First-principles data

| formula | symmetry | case | theory | result |
|---|---|---|---|---|
| CaIn2O4 | I41/amd, tetragonal | substitutional La impurity at the Ca site, 1 in 4 | PBEsol | a 6.616 angstrom; lattice constant c 9.359 angstrom; mean distance between the dopant and its 4 nearest neighbours 2.272 angstrom; relative change in mean atomic volume 2.580 % |
| (110)-oriented CsF6KSi surface | F-43m, cubic | 12.1 Å film | PBEsol | surface formation energy 0.1 J/m^2 |